[PW6B95-D3(BJ)//ωB97X-D3(BJ)] gas-phase conversion of SiH₂I₂ to SiH₃SiH₂I via silylation by Si₂H₆ with release of SiH₃I (remark: not checked against measurements): ΔH of reaction at 298 K = -2.1 kJ mol⁻¹
[PBE0-D3(BJ)//ωB97X-D3(BJ)] vapor-phase ligand metathesis of Co(CH₂CHCH₂)(CO)₃ with Si₂H₆ giving CoH(CO)₃ and CH₂CHCH₂SiH₂SiH₃ (remark: not checked against measurements): ΔH of reaction at 298 K = 66.7 kJ mol⁻¹
[ωB97M(2)//PBE0-D3(BJ)] gas-phase reaction Al(CH3CH(CH2)CH3)2F → Al(CH3CH(CH2)CH3)(CH3)F + CH3CHCH2 (remark: not checked against measurements): molar reaction enthalpy at 298 K = 79.3 kJ mol⁻¹
[PW6B95-D3(BJ)//ωB97X-D3(BJ)] the gas-phase insertion SiH(CH3)3 + SiH2 → CH3Si(CH3)2SiH3: ΔH of reaction at 298 K = -229.4 kJ mol⁻¹
[optB88-vdW//PBE0-D3(BJ)] gas-phase reaction Al(C2H5)2(MeCp) → AlH(C2H5)(MeCp) + C2H4 (remark: the same calculation in ωB97M-V missed its lab check): molar reaction enthalpy at 298 K = 104.3 kJ mol⁻¹
[CCSD(T)//PBE0-D3(BJ)] gas-phase reaction Mo(iPrCp)2H2 + H2 → Mo(iPrCp)H3 + iPrCpH (remark: not checked against measurements; a ground state's spin is unsure): enthalpy change of the reaction at 298 K = 355.0 kJ mol⁻¹
[ωB97M(2)//PBE0-D3(BJ)] the gas-phase reaction Al(CH3)2I → Al(CH3) + CH3I (remark: not checked against measurements): molar reaction enthalpy at 298 K = 313.1 kJ mol⁻¹
[ωB97M-V//PBE0-D3(BJ)] the gas-phase reaction AlEt2Cl + HF → AlEt2F + HCl: enthalpy change of the reaction at 298 K = -19.9 kJ mol⁻¹, reaction Gibbs energy, Δ_rG, at T = 298 K and p = 1 bar = -22 kJ mol⁻¹, reaction Gibbs energy, Δ_rG, at T = 500 K and p = 1 bar = -24 kJ mol⁻¹, reaction Gibbs energy, Δ_rG, at T = 700 K and p = 1 bar = -25 kJ mol⁻¹
[CCSD(T)//ωB97X-D3(BJ)] insertion ScCl₃(g) + SiH₂(g) → Sc(SiH₂Cl)Cl₂(g) (remark: the same calculation in ωB97M-V missed its lab check on transition metals' reaction enthalpies; the bond is only partly broken in the product): ΔH of reaction at 298 K = -159.8 kJ mol⁻¹
[CCSD(T)//PBE0-D3(BJ)] gas-phase reaction Nb(NMe2)5 + HF → NbF(NMe2)4 + HNMe2 (remark: not checked against measurements): enthalpy change of the reaction at 298 K = -96.7 kJ mol⁻¹
[r²SCAN-D4//ωB97X-D3(BJ)] the gas-phase ligand exchange Cu(Me-amd) + Zn(C2H5)2 → Cu(C2H5) + Zn(Me-amd)(C2H5), Me-amd: N,N'-dimethylacetamidinate (remark: not checked against measurements): ΔH of reaction at 298 K = -44.6 kJ mol⁻¹
[optB88-vdW//PBE0-D3(BJ)] gas-phase reaction CH3C(CH3)NC(CH3)O → CH3C(CH3)N + CH3CO (remark: not checked against measurements): molar reaction enthalpy at 298 K = 310.0 kJ mol⁻¹
[ωB97M(2)//PBE0-D3(BJ)] gas-phase reaction IrI3 + NH3 → IrI2(NH2) + HI (remark: not checked against measurements; a ground state's spin is unsure): enthalpy change of the reaction at 298 K = 41.5 kJ mol⁻¹
[ωB97M-V//ωB97X-D3(BJ)] gas-phase ligand exchange Cu(Me-amd) + BH3 → CuH + BH2N(C(CH3)(NCH3))(CH3), Me-amd: N,N'-dimethylacetamidinate (remark: not checked against measurements): ΔH of reaction at 298 K = -98.0 kJ mol⁻¹, Gibbs free energy of reaction at 100 °C and 1 bar = -97.6 kJ mol⁻¹, Gibbs free energy of reaction at 200 °C and 1 bar = -97.1 kJ mol⁻¹, Gibbs free energy of reaction at 300 °C and 1 bar = -96.5 kJ mol⁻¹, Gibbs free energy of reaction at 400 °C and 1 bar = -95.8 kJ mol⁻¹
[ωB97M-V//PBE0-D3(BJ)] gas-phase reaction ZrH4 + HF → ZrH3F + H2 (remark: not checked against measurements): enthalpy change of the reaction at 298 K = -241.5 kJ mol⁻¹, reaction Gibbs energy, Δ_rG, at T = 298 K and p = 1 bar = -239 kJ mol⁻¹, reaction Gibbs energy, Δ_rG, at T = 500 K and p = 1 bar = -237 kJ mol⁻¹, reaction Gibbs energy, Δ_rG, at T = 700 K and p = 1 bar = -236 kJ mol⁻¹
[ωB97M(2)//PBE0-D3(BJ)] gas-phase reaction SiMe2(OMe)2 → SiHMe2(OMe) + HCHO (remark: not checked against measurements): enthalpy change of the reaction at 298 K = 202.4 kJ mol⁻¹